Calculated properties

HfF₄ surface with (100) orientation, reaction Hf* + 4 F* + SiH4(g) → Hf vacancy + HfHF3(g) + SiH3F(g) at a top Hf atom (originally bonded to 6 F), in-plane supercell area: 1.52 nm2 by rev-vdW-DF2//r2SCAN+rVV10 (remark: r2SCAN+rVV10 missed its lab check on which materials etch) → overall reaction energy per atom removed 3.67 eV
amorphous HfO2 with 6.7 F per nm², reaction Hf* + 4 F* + Si(CH3)3(OCH3)(g) → Hf vacancy + HfF3(OCH3)(g) + SiF(CH3)3(g) at a top Hf atom (originally bonded to 5 F and 1 O), 1.19 nm² cell by rev-vdW-DF2//r2SCAN+rVV10 (remark: r2SCAN+rVV10 missed its lab check on which materials etch; one patch of a glass that a learned potential made; the surface is metastable, as it has a lower form) → overall reaction energy per atom removed 3.24 eV